Simulation summary

Task: estimate the OFR2 result for the CoMoTiV (110) surface (space group P4mm, tetragonal) (thickness t = 10.6 Å).
Answer: density of states within about 0.2 eV of the Fermi level 1.049 states/eV per atom

Q: What does LDA give for the Ba₅GaZn₄ (110) surface (space group P4/mmm, tetragonal) (thickness t = 11.3 Å) (remark: doubtful: it includes the strain energy of another functional's geometry)?
A: The surface energy is 0.7 J/m².